With r²SCAN, we obtain for Al-doped monoclinic Hf<sub>0.75</sub>Zr<sub>0.25</sub>O<sub>2</sub> (P21/c) with Al on 6.25% of cation sites and charge-compensating vacancies on 1.56% of O sites (zero stress, one Hf<sub>23</sub>Zr<sub>7</sub>Al<sub>2</sub>O<sub>63</sub> special quasirandom structure (SQS)) a mean static permittivity (at fixed strain) of 17.8, a lowest principal static permittivity (at fixed strain) of 15.0, a middle principal static permittivity (at fixed strain) of 18.2 and a highest principal static permittivity (at fixed strain) of 20.1.
Calculations on m-Hf<sub>0.5</sub>Zr<sub>0.5</sub>O<sub>2</sub> (space group P21/c) with substitutional Ga at 3.12% of cation sites and F at 1.56% of anion sites (zero stress, one Zr<sub>16</sub>Hf<sub>15</sub>GaO<sub>63</sub>F special quasirandom structure (SQS)) with r2SCAN+rVV10 yield a mean static permittivity (at fixed strain) of 18.3, a lowest principal static permittivity (at fixed strain) of 15.1, a middle principal static permittivity (at fixed strain) of 19.3 and a highest principal static permittivity (at fixed strain) of 20.5.
With r2SCAN+rVV10 with PBEsol's Born charges and ε∞, we obtain for an anatase-phase TiO<sub>2</sub>/SnO<sub>2</sub> superlattice with (100) interfaces (2 and 2 cation planes in turn, stress-free, space group Pmna, the ideal anatase cell's axes, single domain at 0 K and fixed strain) (remark: this method missed its lab check) a mean static permittivity of 29.9, a static permittivity normal to the layers of 17.8, a static permittivity along a of 17.8, a static permittivity along b of 54.7 and a static permittivity along c of 17.2.
Calculations on polar orthorhombic (Pca21) ZrO2 with Sc on 6.25% of the cation sites and W on 3.12% of the cation sites (stress-free, one quasi-random Zr29Sc2WO64 cell) with GGA-PBEsol yield a mean static permittivity (at fixed strain) of 27.0, a static permittivity along the long axis a (at fixed strain) of 22.9, a static permittivity along b (at fixed strain) of 29.6 and a static permittivity along the polar axis c (at fixed strain) of 28.5.